Calculated properties

Compound; Symmetry; Case; Functional; Computed smallest direct gap [eV]
TiZr2S2Se4; No. 12; (010) in-plane biaxial strain of +1.5%; HSE06+D3(BJ); 0.922
Cd2Zn5Te7; No. 160; -; HSE06; 1.807
spinel zinc gallium oxide; No. 227; -; HSE06; 4.590
Li2H4O2BrI; Pmm2; +1% uniaxial strain along [001]; GW (G0W0@r2SCAN); 6.461